Computed values

isolated Al adatom on strained Rh(111) (in-plane ε$_{xx}$ = ε$_{yy}$ = −1.5%) by PBEsol -> shortest interatomic distance to Rh at the equilibrium adsorption site (lowest in energy) 2.41 Å, perpendicular height over the clean surface's highest atom, in the most favorable site 1.85 Å, Bader charge in the ground-state adsorption site 1.23 e, absolute Hirshfeld spin moment of the adatom at its most stable site 0.00 μB, energy in the hcp hollow less that in the fcc hollow -0.063 eV
single W adatom on one layer of pseudomorphic Rh on Ir(111) by r2SCAN+rVV10 (remark: the program warned about an electronic state; the added element's arrangement is assumed) -> shortest interatomic distance to Rh at the equilibrium adsorption site (lowest in energy) 2.28 Å, perpendicular height over the clean surface's highest atom, in the most favorable site 1.64 Å, Bader charge in the ground-state adsorption site 0.76 e, absolute Hirshfeld spin moment of the adatom at its most stable site 0.00 μB, energy in the hcp hollow less that in the fcc hollow -0.259 eV